r²SCAN+rVV10//rev-vdW-DF2 run on CCO(ads) → C2(ads) + O(ads) on the Ru(10-11) surface (remark: not checked against measurements) finished: reaction energy (each species adsorbed separately) = -0.36 eV
optB88-vdW//rev-vdW-DF2 run on bimolecular surface reaction of MoO2Br2 and AlH3 adsorbates to AlH3Br and MoO2Br adsorbates on the (110) face of molybdenum (remark: this method puts whole depositions too far uphill; a bond is so stretched that an adsorbate may be little more than its pieces) finished: reaction energy (each species adsorbed separately) = 0.12 eV